First-principles data

Zn2Mg2S3Se [P3m1], [11-20] axis strained uniaxially by +2% by HSE12s -> theoretical minimum direct energy gap 2.995 eV, energy relative to the unstrained structure 1.879 meV atom⁻¹, uniaxial tensile stress (negative in compression) 1.353 GPa